SevenNet-0 (machine-learned potential) run on triclinic CoNi₂Sb₈ in P-1 finished: ΔE_f = -0.2 eV/atom
rVV10 run on C10H10I2CdN6O2 in P-1 finished: mean atomic volume = 12 A^3/atom